Simulation summary

When a Ga vacancy with added H near the interface of amorphous SiO2 on β-Ga2O3(-201) (β-Ga2O3, d = 2.5 Å from interface 1) is calculated with hybrid DFT (HSE06) (remark: one site in one model; includes a wider rearrangement of the stack; this method missed its lab check), the E(+2/+1) − E_V(β-Ga2O3) is 1.41 eV, the E(+1/0) − E_V(β-Ga2O3) is 1.42 eV and the E(0/-2) − E_V(β-Ga2O3) is 2.26 eV.
When an oxygen vacancy close to the interface between amorphous Al2O3 and (-201) β-Ga2O3 (a-Al2O3 side of interface 2, d = 1.0 Å) is calculated with TASK (remark: one site in one model; a lower structure may be missing; the same calculation in HSE06 missed its lab check), the E(+2/0) − E_V(β-Ga2O3) is 3.98 eV.